First-principles data

| formula | space group | system | theory | remark | result |
|---|---|---|---|---|---|
| D023 ZrAl3 | I4/mmm | (100) surface, 8.0 Å film | DFT-PBEsol | - | D(E) averaged from about 0.2 eV below to about 0.2 eV above E$_F$ 0.517 states/eV per atom |
| NiPtSi$_2$ | #99 | - | DFT-PBEsol | - | D(E) averaged from about 0.2 eV below to about 0.2 eV above E$_F$ 0.258 states/eV per atom |
| Cu2NiSn | Cmcm | (001) surface, 4.3 Å film | DFT-PBE | doubtful | D(E) averaged from about 0.2 eV below to about 0.2 eV above E$_F$ 0.630 states/eV per atom |
| NbW | Cmmm | - | BLYP | - | D(E) averaged from about 0.2 eV below to about 0.2 eV above E$_F$ 0.596 states/eV per atom; ⟨v$_F$⟩ 7.932 10⁵ m/s |
| Ag3Au | - | (111) film, about 7 Å thick | DFT-PBE | - | D(E) averaged from about 0.2 eV below to about 0.2 eV above E$_F$ 0.502 states/eV per atom |
| P$_2$TaV | #44 | - | rVV10 | doubtful | D(E) averaged from about 0.2 eV below to about 0.2 eV above E$_F$ 0.215 states/eV per atom |
| TaNbRu2 | P4/mmm | - | DFT (LDA) | - | D(E) averaged from about 0.2 eV below to about 0.2 eV above E$_F$ 0.845 states/eV per atom; ⟨v$_F$⟩ 4.138 10⁵ m/s |
| TiTaS2Te2 | C2/m | sheet, 2 layers | PBE+D3(BJ) | - | D(E) averaged from about 0.2 eV below to about 0.2 eV above E$_F$ 0.580 states/eV per atom |
| GaInTe$_2$ (11$\bar{2}$0) | #166 | 8.5 Å thick film | vdW-DF-cx | - | D(E) averaged from about 0.2 eV below to about 0.2 eV above E$_F$ 0.412 states/eV per atom |
| B$_2$MoW (100) | #119 | 4.7 Å thick film | DFT-PBEsol | - | D(E) averaged from about 0.2 eV below to about 0.2 eV above E$_F$ 0.641 states/eV per atom |
| rock-salt ScN | Fm-3m | (001) surface, 8.9 Å film | DFT-PBEsol | - | D(E) averaged from about 0.2 eV below to about 0.2 eV above E$_F$ 0.017 states/eV per atom |
| 1T-vanadium ditelluride | - | - | PBE+D3(BJ) | - | D(E) averaged from about 0.2 eV below to about 0.2 eV above E$_F$ 0.666 states/eV per atom; ⟨v$_F$⟩ 3.245 10⁵ m/s; spin polarization ratio near the Fermi energy 3.96 %; maximum atom-resolved spin moment 0.742 Bohr magnetons |
| ω-zirconium (0001) | - | 5.2 Å thick film | DFT-PBE | - | D(E) averaged from about 0.2 eV below to about 0.2 eV above E$_F$ 1.476 states/eV per atom |
| IrZr$_2$ (101) | #140 | 6.4 Å thick film | DFT (r2SCAN) | - | D(E) averaged from about 0.2 eV below to about 0.2 eV above E$_F$ 1.083 states/eV per atom |
| Pt$_2$Se$_3$Te | #156 | - | PW91 | - | D(E) averaged from about 0.2 eV below to about 0.2 eV above E$_F$ 0.309 states/eV per atom |
| CuO$_2$Sn | #99 | - | PBE+D3(BJ) | - | D(E) averaged from about 0.2 eV below to about 0.2 eV above E$_F$ 0.435 states/eV per atom; ⟨v$_F$⟩ 3.300 10⁵ m/s |